Simulation summary

Formula, Symmetry, System, Functional, Remark, Result
W2CrO9, Cmmm, -, PET-OMat-S (machine-learned potential), -, softest optical mode frequency at q = 0 (negative if unstable) -407.7 1/cm
monoclinic NbWMoS₆, Cm, ε_biax = +3% in the (010) plane, GFN1-xTB (tight binding), -, cell volume per atom 18 Å³/atom
Ga2TeSe, -, "sheet, +2% uniaxial strain along a shortest lattice vector, other dimensions held", PBE, -, average nearest-neighbor distance ⟨d_NN⟩ 2.539 angstrom; z_max − z_min of the atomic positions 4.875 angstrom; min. Se–1NN distance 2.548 angstrom; maximum first-shell bond length around selenium 2.569 angstrom
Hf3Si3N8, R-3m, -, PBEsol, -, formation energy -1.2 eV atom⁻¹
tetragonal CdHgSTe, P4/mmm, -, r2SCAN, -, cell volume per atom 25 Å³/atom
tetragonal TlAuBi₂, P4/mmm, -, SCAN, doubtful, average Fermi velocity 7.957 10⁵ m/s
AgNiTiO4, Imma, -, r2SCAN, -, "calculated gap between occupied and unoccupied bands at the sampled k-points (may overestimate the band gap, reported as 0 below 0.1 eV) 0.00 eV"
rhombohedral ordered Ge₀.₄Si₀.₆, R3m, ε_biax = +2% in the (0001) plane, PBEsol, doubtful: the gap is so narrow that the bands may be inverted, orientationally averaged effective hole mass (harmonic average) 0.157 m₀
monoclinic BiSbSe₃, Cc, -, WC, doubtful: the gap is so narrow that the bands may be inverted, electron band mass 0.44 m₀
Ga7Te10, R32, +1.2% uniaxial strain along [1-100], MACE-MPA-0 (machine-learned potential), -, elastic strain energy 0.450 meV per atom; stress along the uniaxial loading direction (positive for tension) 0.356 GPa
trigonal Co₂NI, P3m1, -, PBEsol, doubtful, density of electronic states g(E) within roughly 0.2 eV on either side of the Fermi level 1.118 states/eV per atom; largest local spin magnetic moment μ_spin 0.930 Bohr magnetons
tetragonal ordered HgCl₀.₅I₀.₅, I4mm, uniaxial strain ∥ [110]: +3%, LDA, without LO-TO splitting, top zone-centre optical mode 248 1/cm
rhombohedral ordered In₀.₄Ga₀.₆N, R3m, -, PET-OMat-S (machine-learned potential), -, softest optical mode frequency at q = 0 (negative if unstable) 60.46 1/cm
rhombohedral ordered ZnS₀.₆Se₀.₄, R3m, -, PBE, -, formation energy -0.8 eV atom⁻¹
Lu3CuS3Te2, P-62m, "+3% biaxial strain in the (10-10) plane, other dimensions held", MACE-MPA-0 (machine-learned potential), -, elastic strain energy 15.24 meV per atom; mean biaxial stress (tension positive) 2.198 GPa
rhombohedral PbCdSeTe, R3m, with the lattice vectors of PbHgSeTe, PBEsol, -, "average nearest-neighbor distance ⟨d_NN⟩ 2.950 angstrom; ⟨d_NN⟩ (Cd site, 6-fold coordination) 2.937 angstrom"